Simulation summary

Cu$_{2}$CdO$_{4}$(110) slab in I4$_{1}$/a, #88, slab: large; the study of adsorption in HSE06 (starting from r2SCAN's structures); ΔE$_{ads}$(OH) at the HSE06 level: 0.87 eV
YPd$_{2}$Zn$_{9}$(110) slab in I4$_{1}$/amd, #141; the study of adsorption in HSE06 (starting from r2SCAN's structures); ΔE$_{ads}$(OH) at the HSE06 level: -1.26 eV; chlorine adsorption energy calculated with the HSE06 hybrid functional: -1.96 eV; difference in adsorption energy (Cl minus OH) at the HSE06 level: -0.699 eV
PrMg$_{2}$Au$_{4}$(110) slab in I4/mmm, #139; the study of adsorption in HSE06 (starting from r2SCAN's structures); ΔE$_{ads}$(OH) at the HSE06 level: -1.01 eV; oxygen adsorption energy calculated with the HSE06 hybrid functional: 0.05 eV; difference in adsorption energy (O minus OH) at the HSE06 level: 1.06 eV
NbO in Pm-3m, (100) surface, slab: large; the study of adsorption in HSE06 (starting from r2SCAN's structures); ΔE$_{ads}$(OH) at the HSE06 level: -1.46 eV
Ga$_{4}$SnO$_{8}$(20$\bar{1}$) slab in C2/m, #12; the study of adsorption in HSE06 (starting from r2SCAN's structures); ΔE$_{ads}$(OH) at the HSE06 level: 1.78 eV
HfV2O6 in C2/m, (001) surface; the study of adsorption in HSE06 (starting from r2SCAN's structures); ΔE$_{ads}$(OH) at the HSE06 level: 0.10 eV
monoclinic Y2O3 in C2/m, (20-1) surface; the study of adsorption in HSE06 (starting from r2SCAN's structures); ΔE$_{ads}$(OH) at the HSE06 level: 1.73 eV
PrTaO$_{4}$(100) slab in I4$_{1}$/amd, #141; the study of adsorption in HSE06 (starting from r2SCAN's structures); ΔE$_{ads}$(OH) at the HSE06 level: 2.16 eV
zircon-type LuVO4 in I41/amd, (110) surface; the study of adsorption in HSE06 (starting from r2SCAN's structures); ΔE$_{ads}$(OH) at the HSE06 level: 2.09 eV
Ca2LaFe2GaO8 in Pm, (001) surface; the study of adsorption in HSE06 (starting from r2SCAN's structures); ΔE$_{ads}$(OH) at the HSE06 level: 0.31 eV
Zn3Ta2O8 in C2/c, (001) surface, slab: large; the study of adsorption in HSE06 (starting from r2SCAN's structures); ΔE$_{ads}$(OH) at the HSE06 level: 1.84 eV
AuPb in P63/mmc, (20-21) surface; the study of adsorption in HSE06 (starting from r2SCAN's structures); ΔE$_{ads}$(OH) at the HSE06 level: 0.39 eV; oxygen adsorption energy calculated with the HSE06 hybrid functional: 1.48 eV; difference in adsorption energy (O minus OH) at the HSE06 level: 1.10 eV
PrNi$_{3}$Sb$_{2}$(100) slab in C2/m, #12; the study of adsorption in HSE06 (starting from r2SCAN's structures); ΔE$_{ads}$(OH) at the HSE06 level: -1.28 eV; chlorine adsorption energy calculated with the HSE06 hybrid functional: -2.13 eV; difference in adsorption energy (Cl minus OH) at the HSE06 level: -0.851 eV
TiV$_{2}$(001) slab in I4/mmm, #139; the study of adsorption in HSE06 (starting from r2SCAN's structures); ΔE$_{ads}$(OH) at the HSE06 level: -1.817 eV
Bi$_{3}$RuO$_{7}$(011) slab in C222$_{1}$, #20; the study of adsorption in HSE06 (starting from r2SCAN's structures); ΔE$_{ads}$(OH) at the HSE06 level: 0.35 eV
SrLaFeO4 in I4mm, (110) surface; the study of adsorption in HSE06 (starting from r2SCAN's structures); ΔE$_{ads}$(OH) at the HSE06 level: 0.25 eV